Calculated properties

We ran LDA (VWN) on DyIrSi3 (I4mm, no. 107) and found that its N(E) within ~0.2 eV of EF is 2.416 states/eV per atom, its degree of spin polarisation around EF is -89.77 % and its largest single-site spin moment (m_max) is 4.657 μB. Experiment gives it an ordered moment of 8.7 μB (for Dy, average moment, incommensurate modulated structure, 161Dy Mossbauer).
We ran HSE12 on La3AuCu2 (P4/mmm) (remark: doubtful) and found that its N(E) within ~0.2 eV of EF is 0.635 states/eV per atom.
When CoP (I41md, no. 109) is calculated with TASK, the N(E) within ~0.2 eV of EF is 0.748 states/eV per atom and the Fermi velocity averaged over the Fermi surface is 3.048 10⁵ m/s.
When YPt3P (P4mm, no. 99) is calculated with GGA-PBEsol, the N(E) within ~0.2 eV of EF is 0.453 states/eV per atom, the isotropic shear modulus μ (Hill approximation) is 75.02 GPa, the Hill-averaged Young's modulus is 198.9 GPa, the elastic stiffness constant C11 is 261.9 GPa, the elastic stiffness constant C12 is 148.9 GPa and the elastic stiffness constant C13 is 141.6 GPa.
We ran HSE on PdGaO2 (R-3m, no. 166) and found that its N(E) within ~0.2 eV of EF is 0.079 states/eV per atom.
When Zr2Co3Al (R-3m) is calculated with AM05, the N(E) within ~0.2 eV of EF is 0.863 states/eV per atom.
When ZrPtCu2 (P4/mmm, no. 123) is calculated with AM05+SOC, the N(E) within ~0.2 eV of EF is 1.062 states/eV per atom.
We ran r²SCAN+SOC on CaGa2Al2 (P4/nmm, no. 129) and found that its N(E) within ~0.2 eV of EF is 0.197 states/eV per atom.
When Ba2HgGe (Fm-3m, no. 225) (on the lattice of Sr2HgGe) is calculated with SCAN, the N(E) within ~0.2 eV of EF is 0.098 states/eV per atom.
We ran GGA-PBEsol on Sc2Ni2Si (Immm, no. 71) (-1.5% biaxial strain in the (001) plane) and found that its N(E) within ~0.2 eV of EF is 0.827 states/eV per atom, its elastic strain energy is 5.769 meV per atom and its mean in-plane normal stress in the tension-positive convention is -4.136 GPa.
We ran vdW-DF3-opt2 on gray tin (Sn) (+2.25% shear strain between [110] and [001]) and found that its N(E) within ~0.2 eV of EF is 0.087 states/eV per atom.
When Ti2ReB2 (P4/mbm) is calculated with r²SCAN, the N(E) within ~0.2 eV of EF is 0.240 states/eV per atom.
We ran SOGGA on LaCaSi4 (I-4m2, no. 119) and found that its N(E) within ~0.2 eV of EF is 0.390 states/eV per atom.
We ran r²SCAN+D3(BJ)-ATM on VZn3 (Cmcm) and found that its N(E) within ~0.2 eV of EF is 0.419 states/eV per atom, its degree of spin polarisation around EF is -47.19 %, its largest single-site spin moment (m_max) is 1.051 μB and its energy difference ΔE with respect to the Pm-3m phase is 96.59 meV per atom.
When MgAgSb (F-43m) is calculated with r²SCAN, the N(E) within ~0.2 eV of EF is 0.122 states/eV per atom, the directionally averaged bare plasma frequency is 2.487 eV and the mean ρ0 × λ over crystal directions is 52.93 10⁻¹⁶ Ω m².
We ran MS-B86bl on Zr4P2Se3S (Pm) (remark: doubtful) and found that its N(E) within ~0.2 eV of EF is 0.342 states/eV per atom.
When NbN (Pm-3m, no. 221) is calculated with optB88-vdW, the N(E) within ~0.2 eV of EF is 0.849 states/eV per atom.
We ran BEEF-vdW on TaVGe (P4/nmm) and found that its N(E) within ~0.2 eV of EF is 0.618 states/eV per atom.
We ran HSE on PdCu2 (C2/m) (+1.2% uniaxial strain along [100]) and found that its N(E) within ~0.2 eV of EF is 0.217 states/eV per atom, its elastic strain energy is 0.456 meV per atom and its σ (uniaxial, tension positive) is 1.039 GPa.
When TaPt2 (Immm, no. 71) (+3.6% shear strain between [100] and [010]) is calculated with LDA, the N(E) within ~0.2 eV of EF is 0.499 states/eV per atom, the Fermi velocity averaged over the Fermi surface is 6.360 10⁵ m/s, the elastic strain energy is 10.54 meV per atom and the shear stress τ is 6.097 GPa.
We ran r²SCAN+D3(BJ)+SOC on V6WPt (I4/mmm, no. 139) and found that its N(E) within ~0.2 eV of EF is 0.616 states/eV per atom.
When HfZrMo2Si2 (Cm, no. 8) is calculated with optB88-vdW, the N(E) within ~0.2 eV of EF is 0.593 states/eV per atom.
When AgAs3 (R-3m, no. 166) is calculated with GGA-PBEsol, the N(E) within ~0.2 eV of EF is 0.462 states/eV per atom and the Fermi velocity averaged over the Fermi surface is 9.283 10⁵ m/s.
We ran GGA-PBEsol on CdGaBiTe (R3m, no. 160) (on the lattice of CdAlBiTe) and found that its N(E) within ~0.2 eV of EF is 0.046 states/eV per atom.
When Ba2SrTl2AsP3 (Cm, no. 8) is calculated with r²SCAN, the N(E) within ~0.2 eV of EF is 0.061 states/eV per atom.
We ran r²SCAN-L on NbRu (Cmmm, no. 65) and found that its N(E) within ~0.2 eV of EF is 1.063 states/eV per atom and its Fermi velocity averaged over the Fermi surface is 3.966 10⁵ m/s.
We ran WC on TiIrCu4 (F-43m, no. 216) and found that its N(E) within ~0.2 eV of EF is 0.800 states/eV per atom.
We ran r²SCAN+rVV10 on Ca2Pt3Au (R-3m) and found that its N(E) within ~0.2 eV of EF is 0.561 states/eV per atom.
When NiAlP (F-43m, no. 216) is calculated with HSEsol, the N(E) within ~0.2 eV of EF is 0.106 states/eV per atom.
We ran HSE on AlB2-type HfB2 (P6/mmm) (+2.25% biaxial strain in the (10-10) plane, other dimensions held) and found that its N(E) within ~0.2 eV of EF is 0.090 states/eV per atom, its elastic strain energy is 19.97 meV per atom and its mean in-plane normal stress in the tension-positive convention is 13.70 GPa.
We ran HSE on VSe4 (P4/mcc, no. 124) (on the lattice of NbSe4) and found that its N(E) within ~0.2 eV of EF is 0.218 states/eV per atom.
We ran PBEsol+SOC on Ti2MoAu (Fm-3m) and found that its N(E) within ~0.2 eV of EF is 0.902 states/eV per atom and its Fermi velocity averaged over the Fermi surface is 3.013 10⁵ m/s.